clean wurtzite ZnO(10-10) surface, reaction Hf(NMe2)4 → Hf(NMe2)3* + NMe2* (dissociative adsorption), periodic surface cell, 1.34 nm²
functional: rev-vdW-DF2//r2SCAN+rVV10
remark: r2SCAN+rVV10 missed its lab check on barriers; a higher saddle may lie on the way; crowded by its periodic images; the saddle covers only a later part of the step; the saddle covers only part of the step
reverse barrier: 0.13 eV

clean RuO$_{2}$(110), etch step CF4(g) → CF3 (on 1 Ru) + F (on 1 Ru), where the CF3 is held only through its F, with no bond from its C to the surface (CF4 breaking its C-F bond), 1.18 nm^2 surface supercell
functional: rev-vdW-DF2//r2SCAN+rVV10
remark: not checked against measurements; a far lower form of the product probably exists; its electronic state is in doubt; r2SCAN+rVV10's magnetism here may be an artefact
reverse barrier: -0.02 eV

SiO$_{2}$(0001) (α-quartz, 9.7 geminal SiOH/nm²), etch step (*O)2SiF2 + HCl(g) + NH3(g) → (*O)SiClF2 + *OH + NH3(g) (HCl breaking the Si-O back bond, with NH3 as the proton's relay), supercell cross-section 1.44 nm²
functional: HSE06-D3(BJ)//r2SCAN+rVV10 with a CCSD(T) cluster correction
remark: r2SCAN+rVV10 missed its lab check on barriers; a higher saddle may lie on the way; the saddle covers only a later part of the step; the saddle covers only part of the step
reverse barrier (from the adsorbed products): 0.27 eV

O vacancy adjacent to the Si(001)/SiO$_{2}$ interface in model 3, 0.9 Å into the Si from interface 1, total charge 0, reaction: Si-Si + H2O → Si-OH + H-Si
functional: RPBE
remark: one path at one site in one model; the bonds that change differ from those named; not checked against measurements
reverse barrier: 1.25 eV

bare Ta(110) surface, reaction RuCp2 → Ru(C5H5)* + C5H5* (dissociative adsorption), periodic surface cell, 1.23 nm²
functional: rev-vdW-DF2//r2SCAN+rVV10
remark: r2SCAN+rVV10 missed its lab check on barriers; a higher saddle may lie on the way; the saddle covers only a later part of the step; the saddle covers only part of the step
reverse barrier: 1.54 eV

Si dangling bond with three Si back-bonds near the SiO$_{2}$/Si$_{0.75}$Ge$_{0.25}$(001) interface, the Si$_{0.75}$Ge$_{0.25}$ strained to Si, 0.8 Å into the Si0.75Ge0.25 from interface 2, total charge 0, reaction: Si-F → bare Si + F in a nearby bond
functional: HSE06 hybrid DFT
remark: one path at one site in one model; the bonds that change differ from those named; the products have a lower arrangement; not checked against measurements
reverse barrier: 0.19 eV
reaction energy (final less initial state): 2.37 eV

bare monoclinic HfO2(-111), etch step *HfCl + HCl(g) → *HfCl-Cl + H (on 1 O), where Cl is shared with Hf (HCl splitting its H-Cl bond; once the site has reacted with 1 HCl), 1.31 nm² cell
functional: r2SCAN+rVV10
remark: not checked against measurements; a higher saddle may lie on the way; a lower path may exist; other bonds change too; the product isn't quite the equation's; the saddle covers only a later part of the step; the saddle covers only part of the step
reverse barrier: 0.29 eV

non-crystalline Si$_{3}$N$_{4}$ with areal densities of 4.3 fluorine atoms/nm² and 4.3 NH groups/nm², etch step (*N)2(*NH)SiF + H2O(g) → (*N)2SiF(OH)···*NH2 (H2O adding across the Si-N back bond (to *NH)), reacting Si with initial Si–F 1.59 Å and Si–N 1.69, 1.80 and 1.84 Å, 1.16 nm² supercell
functional: RPBE//r2SCAN+rVV10
remark: r2SCAN+rVV10 missed its lab check on barriers; its edge-sharing tetrahedra may be unusually reactive; one patch of a glass that a learned potential made; one site of one small amorphous model; other bonds change too; the surface is metastable, as it has a lower form
reverse barrier: 4.04 eV

Si(100)-(2×1) passivated with one F per dimer atom (two per dimer), etch step (*Si)SiF3 + Br(g) → *Si• + SiBrF3(g) (Br• breaking the last Si-Si back bond; once the site has reacted with 2 F2), 1.18 nm^2 surface supercell
functional: r2SCAN+rVV10
remark: this method missed its lab check on barriers; a barrierless path may exist; its electronic state is in doubt; semilocal DFT tends to lower or remove radicals' barriers
reverse barrier (from the adsorbed products): 2.32 eV
overall barrier (largest rise from any state to a later one, desorption included): 0.50 eV

near-interface oxygen vacancy in the a-Al$_{2}$O$_{3}$/ZnO(11-20) stack, 2.1 Å into the amorphous Al2O3 from interface 1, total charge +2, reaction: H in the O vacancy + H on a nearby anion → the vacancy + H2
functional: HSE06 hybrid DFT
remark: one path at one site in one model; only one step of a longer route, starting from an intermediate; not checked against measurements
reverse barrier: 0.40 eV

bare Ti(0001) surface, reaction Ti(NMe2)4 → Ti(NMe2)3* + NMe2* (dissociative adsorption), periodic surface cell, 1.19 nm²
functional: rev-vdW-DF2//r2SCAN+rVV10
remark: r2SCAN+rVV10 missed its lab check on barriers; a higher saddle may lie on the way; its electronic state is in doubt; r2SCAN+rVV10's magnetism here may be an artefact; the saddle covers only a later part of the step; the saddle covers only part of the step
reverse barrier: -0.01 eV

clean 2×2-reconstructed AlN(0001) with aluminum adatoms, reaction PH3(g) → PH2* + H* (dissociative adsorption; PH2 goes to the Al rest atom and H to the Al adatom) at an adatom and the nearest rest atom (bare Al and bare Al), slab area 1.00 nm² per cell
functional: RPBE//r2SCAN+rVV10
remark: r2SCAN+rVV10 missed its lab check on barriers; a lower path may exist; one fragment hasn't reached its own site; other bonds change too
reverse barrier: 1.34 eV

bare Rh(111) surface, reaction RuCp2 → Ru(C5H5)* + C5H5* (dissociative adsorption), periodic surface cell, 0.99 nm²
functional: rev-vdW-DF2//r2SCAN+rVV10
remark: r2SCAN+rVV10 missed its lab check on barriers; a barrierless path may exist; a higher saddle may lie on the way; a lower path may exist; crowded by its periodic images; its electronic state is in doubt; r2SCAN+rVV10's magnetism here may be an artefact; the saddle covers only a later part of the step; the saddle covers only part of the step; the saddle may be that of another motion
reverse barrier: 0.89 eV

Si$_{0.5}$Ge$_{0.5}$(100) p(2×2), clean, with buckled (asymmetric) dimers, etch step (*Ge)(*Si)(*SiI)GeI → (*Ge)(*Si)GeI2 + *Si (I moving from its neighbour; once the site has reacted with 1 I2), supercell cross-section 1.22 nm²
functional: RPBE//r2SCAN+rVV10
remark: r2SCAN+rVV10 missed its lab check on barriers; a higher saddle may lie on the way; one random arrangement of the alloy; other bonds change too; the product isn't quite the equation's; the saddle covers only a later part of the step; the saddle covers only part of the step
reverse barrier: 0.10 eV

adsorbate-free rutile GeO$_{2}$(110), etch step *GeCl2 + HCl(g) → *GeCl2-Cl + H (on 1 O) (HCl splitting its H-Cl bond; once the site has reacted with 2 HCl), supercell cross-section 1.07 nm²
functional: RPBE//r2SCAN+rVV10
remark: not checked against measurements; other bonds change too; sensitive to the slab's thickness
reverse barrier: 1.48 eV

hydroxylated α-Al2O3(0001), with 15.3 bridging OH per nm², reaction O-AlMe(OiPr)* + O3 → O-Al(OiPr)(OOOMe)* (oxidant's insertion; following O-H* + AlMe2(OiPr) → O-AlMe(OiPr)* + CH4; the grafted Al is bonded to one O and one OH of the surface), 1.37 nm² cell
functional: HSE06-D3(BJ)//r2SCAN+rVV10
remark: not checked against measurements; a barrierless path may exist; a higher saddle may lie on the way; a lower path may exist; one determinant describes ozone poorly; the saddle covers only a later part of the step; the saddle covers only part of the step; the saddle may be that of another motion
reverse barrier: 2.39 eV

hydroxylated anatase TiO$_{2}$(001) (4.7 terminal OH nm⁻²), reaction O-H* + SiMe3(NMe2) → O-SiMe3* + HNMe2 (first ligand exchange), periodic surface cell, 1.28 nm²
functional: r2SCAN+rVV10
remark: this method missed its lab check on barriers; a barrierless path may exist; a higher saddle may lie on the way; a lower path may exist; the saddle covers only a later part of the step; the saddle covers only part of the step
reverse barrier (from the adsorbed products): 0.93 eV

a regular Ge-Ge bond near the interface of nitrided GeO2 on Ge(001), 1.1 Å into the Ge from interface 2, total charge 0, reaction: among the atoms of Ge-Ge + NH3, a step that breaks Ge-N, Ge-Ge and N-H and forms Ge-H, Ge-H, Ge-O and Ge-N
functional: r2SCAN+rVV10
remark: one path at one site in one model; a more direct path may be much lower; an end point may not be fully relaxed; more than one step, with one saddle converged; not checked against measurements
reverse barrier: 0.92 eV

GaP(110) clean surface, reaction Zn (adatom) + Ga (top layer) → Zn (top layer) + Ga (adatom) (an adatom's exchange into the top layer), periodic surface cell, 1.25 nm²
functional: HSE06-D3(BJ)//r2SCAN+rVV10
remark: not checked against measurements
reverse barrier: 1.45 eV

otherwise H-saturated Ge(110), reaction SiH2CH3* + H* → SiH2* + CH4(g) (elimination from an adsorbed fragment; the group's CH3 leaves with the other site's H) at two bonded surface atoms (Ge-SiH2CH3 and Ge-H), periodic surface cell, 1.36 nm²
functional: HSE06-D3(BJ)//r2SCAN+rVV10
remark: not checked against measurements; other bonds change too
reverse barrier (from the adsorbed products): 1.23 eV

an As dangling bond (backed by three Ga) near the interface of HfO2 on GaAs(110), 1.2 Å into the GaAs from interface 2, the lower (110) face of GaAs against HfO2, total charge 0, reaction: As• + H2O → As-OH + H
functional: HISS
remark: one path at one site in one model; the released atom ends up bonded, not free; an end point may not be fully relaxed; the end is hardly a minimum; the climb out of an intermediate well exceeds this barrier; more than one step, with one saddle converged; not checked against measurements
reverse barrier: 0.00 eV

hydroxylated hexagonal La2O3(0001), with 10.0 OH per nm², reaction O-Hf(NMe2)3* + H2O → O-Hf(NMe2)2(OH)* + HNMe2 (co-reactant's ligand exchange; following O-H* + Hf(NMe2)4 → O-Hf(NMe2)3* + HNMe2; the grafted Hf is bonded to one O and two OH of the surface), 1.20 nm² cell
functional: rev-vdW-DF2//r2SCAN+rVV10
remark: r2SCAN+rVV10 missed its lab check on barriers; a higher saddle may lie on the way; the saddle covers only a later part of the step; the saddle covers only part of the step
reverse barrier (from the adsorbed products): -0.01 eV

otherwise H-covered GaN(0001), reaction SiH4(g) + NH2* → NH(SiH3)* + H2(g) (exchange with a surface group; the two bonds swap partners) at a surface Ga atom, H on three top atoms in four, a neighbouring Ga bears H, 1.05 nm² cell
functional: ωB97M-V//r2SCAN+rVV10
remark: not checked against measurements; a higher saddle may lie on the way; the saddle covers only a later part of the step; the saddle covers only part of the step; the surface rearranged as it relaxed
reverse barrier (from the adsorbed products): 0.55 eV

near-interfacial As-centered dangling bond in Al$_{2}$O$_{3}$-on-In$_{0.5}$Ga$_{0.5}$As(110) (back-bond atoms: 2 Ga, 1 In), 1.1 Å into the In0.5Ga0.5As from interface 2, the lower (110) face of In0.5Ga0.5As against Al2O3, total charge -1, reaction: As-H + H in a bond of the channel → bare As + H2
functional: HISS
remark: one path at one site in one model; the bonds that change differ from those named; the products have a lower arrangement; not checked against measurements
reverse barrier: 1.72 eV

InN(10-10) clean surface, reaction Mg(C5H5)2(g) → MgC5H5* + C5H5* (dissociative adsorption; MgC5H5 goes to the N atom and C5H5 to the In atom) at two bonded surface atoms (bare In and bare N), periodic surface cell, 1.61 nm²
functional: r2SCAN+rVV10
remark: this method missed its lab check on barriers; a higher saddle may lie on the way; the saddle covers only a later part of the step; the saddle covers only part of the step; the saddle may be that of another motion
reverse barrier (from an intermediate): 0.11 eV

SiO2 on Si0.5Ge0.5(001) strained to Si, Si dangling bond (backed by two Si and one Ge, a centre of the Pb family) near the interface, 0.9 Å into the Si0.5Ge0.5 from interface 1, total charge 0, reaction: Si-H → bare Si + H in a nearby bond
functional: RPBE
remark: one path at one site in one model; more than one step, with one saddle converged; the products have a lower arrangement; the same calculation in HSE06 missed its lab check
reverse barrier: 0.53 eV

bare (001) face of tetragonal-phase SrTiO$_{3}$, terminated by a SrO plane, etch step PF3(g) → F (on 3 Sr and 1 Ti) + PF2 (on 1 O and 2 Sr), with the surface's Ti-O, Sr-O and Sr-O parted (PF3 breaking its P-F bond), 1.21 nm^2 surface supercell
functional: r2SCAN+rVV10
remark: not checked against measurements; the path starts from an adduct; the saddle covers only a later part of the step; the saddle covers only part of the step; the saddle may be that of another motion
reverse barrier: 0.34 eV

a Ga dangling bond (backed by three N) near the interface of SiO2 on GaN(1-100), 0.7 Å into the GaN from interface 2, total charge 0, reaction: Ga• + H2O → Ga-OH + H
functional: LC-ωPBE
remark: one path at one site in one model; the end was held apart, and is no minimum; a doubtful saddle; no saddle lies above both ends; not checked against measurements
reverse barrier: 0.00 eV

intact C–O bond near the interface between SiO$_{2}$ and 4H-SiC(1-100), 0.4 Å into the amorphous SiO2 from interface 1, total charge 0, reaction: C-O + H2O → C-OH + H-O
functional: r2SCAN meta-GGA
remark: one path at one site in one model; may include a change elsewhere in the stack; the products have a lower arrangement; not checked against measurements
reverse barrier: 1.30 eV

dangling bond on an In atom bonded to two P and one O, close to the interface of In-terminated InP(001) with Al$_{2}$O$_{3}$, 0.5 Å into the InP from interface 1, the upper cation-terminated (001) face of InP against Al2O3, total charge +1, reaction: In-H → bare In + H in a nearby bond
functional: r2SCAN meta-GGA
remark: one path at one site in one model; the bonds that change differ from those named; not checked against measurements
reverse barrier: 0.71 eV

Ge dangling bond backed by two Si and one Ge near the interface of SiO$_{2}$ on relaxed Si$_{0.25}$Ge$_{0.75}$(001), 1.4 Å into the Si0.25Ge0.75 from interface 1, total charge +1, reaction: Ge-H → bare Ge + H in a nearby bond
functional: r2SCAN meta-GGA
remark: one path at one site in one model; the same calculation in HSE06 missed its lab check
reverse barrier: 0.53 eV

bare Ir(111) surface, reaction Cu(acac)2 → Cu(acac)* + acac* (dissociative adsorption), periodic surface cell, 1.02 nm²
functional: r2SCAN+rVV10
remark: this method missed its lab check on barriers; a higher saddle may lie on the way; a lower path may exist; crowded by its periodic images; the saddle covers only a later part of the step; the saddle covers only part of the step
reverse barrier: 0.20 eV